Computed values

Li3CoFeO5 (C2); r²SCAN+U; mean atomic volume 8.3 Å³/atom
Li4IrN2 (Immm); r²SCAN; formation energy per atom -0.37 eV per atom